DFT results

crystal & symmetry & system & observed & theory & remark & result \\
\hline
CO2-III & - & - & CO2 (solid, Pa-3): density = 1530 kg/m³ (194 K) & HSE06+D3 & - & length of lattice vector a 5.581 angstrom; lattice parameter b 4.973 angstrom; lattice parameter c 6.561 angstrom; crystallographic density Dx 1.605 g/cm3; mean distance to the closest neighbouring atom 1.162 angstrom; minimum first-shell coordination distance d_min of O 1.162 angstrom \\
Zn2MoO4 & C2/c & -1.2% uniaxial strain along [010] & - & r²SCAN & - & length of lattice vector a 7.877 angstrom; lattice parameter b 10.79 angstrom; lattice parameter c 4.799 angstrom; crystallographic density Dx 5.229 g/cm3; mean distance to the closest neighbouring atom 1.864 angstrom; minimum first-shell coordination distance d_min of Mo 1.772 angstrom \\
orthorhombic Ag2BaMnS4 & I222 & - & - & optB88-vdW & - & net magnetization 0.39 Bohr magnetons per atom \\
orthorhombic O3ScTi & Pmn21 & - & - & GW (G0W0 from r2SCAN) & - & calculated lowest direct bandgap 0.827 eV \\
triclinic AlAsSSe3 & P1 & +1.6% [010] uniaxial strain, lateral dimensions fixed & - & HISS & - & calculated band gap 2.47 eV \\
wurtz-kesterite Ag2S4SiZn & - & at p = 6 GPa & - & GLLB-SC & - & me* 0.24 m₀ \\
trigonal CuInO5Sc2 & P3m1 & - & - & revTPSS & doubtful: it includes the strain energy of another functional's geometry & E_form -2.21 eV per atom \\
RuC & Immm & on the lattice of RuB & - & GGA-PBEsol & - & calculated band gap 0.00 eV \\
tetragonal AgLa4Ni8PdSb6 & I-42m & - & - & GGA-PBEsol & - & E_form -0.67 eV per atom \\
TaAu & P4/mmm & - & - & LDA & - & volume per atom 16.7 Å3/atom \\
orthorhombic Al3NbPt3Ti & Pmm2 & - & - & PET-OMat-S (machine-learned potential) & - & lowest optical phonon frequency at Γ (imaginary shown as negative) -61.39 cm⁻¹ \\
orthorhombic Co2NiRh & Pmm2 & +1.5% equibiaxial strain in (001) & - & PBEsol+SOC & - & density of states within about 0.2 eV of the Fermi energy 1.036 states/eV per atom; largest atomic spin magnetic moment 1.785 μ_B; maximum on-site orbital magnetic moment (absolute value) 0.080 μ_B \\
tetragonal IrLaPdSb2 & P4/nmm & under uniaxial strain of -4.5% in the [001] direction & - & r²SCAN & - & mean transverse strain ε_trans 1.912 % \\
Li2CdSiS4 & I-42m & - & - & GGA-PBEsol & - & E_form -0.99 eV per atom \\
rhombohedral AuBaGaPd & R3m & fixed BaPdCuGa cell & - & optPBE-vdW & - & density of states within about 0.2 eV of the Fermi energy 0.531 states/eV per atom; ⟨vF⟩ 5.632 10⁵ m/s \\
trigonal CdHfN2 & P3m1 & - & - & GGA-PBEsol & without LO-TO splitting & highest Γ-point phonon frequency 660 cm⁻¹ \\